First-principles data

Crystal & Space group & Theory & Opposite-spin valence band edge below the VBM [eV] & CBM offset between the two spin channels [eV] \\
\hline
cesium barium uranium selenide (Cs2BaUSe4) & P2/m & r2SCAN+rVV10 & 0.93 & 0.99 \\
trigonal TlSrMoF$_{6}$ & P$\bar{3}$1c & r2SCAN+U & 1.51 & 0.08 \\
tetragonal KAgCoBr$_{4}$ & I$\bar{4}$ & r2SCAN+U+rVV10 & 0.03 & 0.80 \\
hexagonal plutonium trichloride (PuCl$_{3}$) & P6$_{3}$/m & r2SCAN+U & 1.28 & 1.67 \\
orthorhombic MnVF$_{4}$ & Cmmm & r2SCAN+U & 2.07 & 0.25 \\
tetragonal NaPuMo$_{2}$O$_{8}$ & I$\bar{4}$ & r2SCAN+U & 2.37 & 0.23 \\
cubic Rb$_{2}$CrF$_{6}$ & Fm$\bar{3}$m & r2SCAN+U & 1.60 & 1.47 \\
pyrochlore Lu$_{2}$V$_{2}$O$_{7}$ & Fd$\bar{3}$m & r2SCAN+U & 1.12 & 1.00 \\
Ni3Sn2V(PO4)6 & R3 & r2SCAN+U & 0.13 & 0.84 \\
rhombohedral Ti$_{2}$Sn(PO$_{4}$)$_{3}$ & R$\bar{3}$c & r2SCAN+U & 2.19 & 1.18 \\
orthorhombic K$_{4}$VP$_{2}$S$_{9}$ & Pna2$_{1}$ & r2SCAN+rVV10 & 0.00 & 0.40 \\
triclinic Co$_{3}$Mn$_{3}$V$_{2}$O$_{16}$ & P1 & r2SCAN+U & 0.13 & 0.05 \\
monoclinic BaAg$_{2}$CuF$_{6}$ & P2$_{1}$/c & r2SCAN+U & 0.03 & 0.28 \\
monoclinic Sr$_{3}$CoPtO$_{6}$ & C2/c & r2SCAN+U & 0.21 & 0.14 \\
monoclinic CeCoCr$_{2}$O$_{8}$ & Cm & r2SCAN+U & 0.16 & 0.11 \\
EuAgP4O12 & P21/c & r²SCAN & 0.10 & 4.04 \\
Na2IrF6 & P42/mnm & r²SCAN & 0.30 & 2.68 \\
triclinic CoFeV$_{4}$O$_{12}$ & P1 & r2SCAN+U & 1.32 & 0.05 \\
Pb4CmF11 & R3m & r²SCAN & 0.21 & 0.04 \\
monoclinic Co(IO$_{3}$)$_{2}$·4H$_{2}$O & P2$_{1}$/c & r2SCAN+rVV10 & 0.72 & 0.50 \\
rhombohedral Rb$_{4}$Y$_{3}$NpS$_{8}$ & R$\bar{3}$m & r2SCAN+rVV10 & 1.77 & 0.14 \\
Na3Ti2VSe6 & C2/m & r²SCAN & 0.80 & 0.20 \\
RbMoF6 & Immm & r2SCAN+U & 2.99 & 0.53 \\
triclinic C$_{32}$H$_{28}$N$_{6}$NiO$_{4}$ & P$\bar{1}$ & r2SCAN+rVV10 & 0.52 & 0.10 \\
triclinic Bi$_{17}$W$_{3}$O$_{34}$ & P1 & r2SCAN+U & 1.07 & 0.01 \\
monoclinic Li$_{4}$Ni$_{3}$Mn(PO$_{4}$)$_{4}$ & Pm & r2SCAN+U & 1.25 & 0.05 \\
monoclinic LaCeI$_{5}$ & P2$_{1}$/m & r2SCAN+rVV10 & 2.16 & 0.12 \\
triclinic Cr(PO$_{4}$)F & P$\bar{1}$ & r2SCAN+U & 0.48 & 2.12 \\
AmCl4 & P-1 & r2SCAN+rVV10 & 1.51 & 1.21 \\
orthorhombic Pb$_{2}$NpS$_{4}$ & Pbam & r2SCAN+rVV10 & 0.36 & 0.65 \\
RbBaUI6 & P-31c & r2SCAN+U & 1.54 & 0.46 \\
K3SrNp2O9 & P3m1 & r2SCAN+U & 0.01 & 0.06 \\